crystal & space group & method & wavelength (dip in reflectance) [nm] & reflectance (dip in reflectance) [%] \\
\hline
CaLa3Ag4 & P4/mmm & r2SCAN meta-GGA & 620 & 50 \\
HfCoRuIn & F-43m & r2SCAN meta-GGA & 470 & 37 \\
RuB & P-6m2 & r2SCAN meta-GGA & 410 & 40 \\
YIrAl & Pnma & r2SCAN meta-GGA & 560 & 47 \\